cubic TiAl₇ in No. 225, +2% (001) biaxial strain, out-of-plane dimension fixed / LDA / density of states within about 0.2 eV of the Fermi level 0.669 states/eV per atom / energy relative to the unstrained cell 8.121 meV/atom / mean in-plane stress, positive in tension 4.084 GPa
trigonal Mg₃Zn₃S₂Se₄ in No. 156 / HSE06 / computed band gap 2.85 eV
tetragonal RuNi₃Al₄ in No. 123 / rMS-RPBEl / volume 12.3 Å³ per atom
C15H10O2 in P-1, at 2 GPa / PET-OMat-S+D3(BJ) (machine-learned potential) (remark: without LO-TO splitting) / highest zone-center phonon 3177 cm⁻¹
dolomite (CaMgC₂O₆), +0.8% uniaxial deformation along [11-20] / r2SCAN / lattice constant c 15.89 Å / density 2.869 g/cm³ / mean distance to the nearest neighbour 1.474 Å / shortest distance from Ca to its first shell of neighbours 2.382 Å / longest distance from Ca to its first shell of neighbours 2.384 Å / mean transverse strain -0.271 %; vs measured: unstrained CaMgC2O6 (dolomite, R-3): a = 4.807, c = 16.003 Å (natural crystal, Mg site 1% Ca), density = 2.8 g/cm³
orthorhombic Ir₃CuZn₄ in No. 69 / r2SCAN / density of states within about 0.4 eV of the Fermi level 0.395 states/eV per atom
tetragonal Sc₂FeGaC in No. 123 / PET-OMat-S (machine-learned potential) / volume 15.1 Å³ per atom
monoclinic Pb₂Se₃ in No. 15 / optB88-vdW (remark: doubtful: it includes the strain energy of another functional's geometry) / formation energy -0.41 eV per atom
tetragonal TiCoAl₂ in No. 123 / PBEsol+DMFT / computed band gap 0.00 eV
Au3AgIn3Bi2 in C2221 / OFR2 / computed band gap 0.00 eV
YCu3B2 in P6/mmm / PBEsol (remark: without LO-TO splitting) / highest zone-center phonon 452 cm⁻¹
rhombohedral Ti₄C₃As in No. 166 / PET-OMAD-S (machine-learned potential) / shear modulus (Hill average) 89.26 GPa / Young's modulus (Hill average) 231.2 GPa / elastic constant C11 324.5 GPa / elastic constant C12 125.6 GPa / elastic constant C13 122.8 GPa / elastic constant C33 301.8 GPa
cubic KFeO₃ in No. 221 / r²SCAN+SOC / magnetic moment 0.88 μB per atom
rhombohedral Sc₃GaSe₃S₃ in No. 146, in the Sc₃InSe₃S₃ lattice / PBE0 / computed band gap 2.34 eV
trigonal ordered W₀.₅Mo₀.₅Se₀.₂₅Te₁.₇₅ in No. 156, +2% uniaxial deformation along [1-100] / GW (G₀W₀@r²SCAN) / computed band gap 0.70 eV
Cs4IrS4 in C2/m, +1.5% uniaxial strain along [100] / HSE06 (remark: not the ground state) / computed band gap 0.89 eV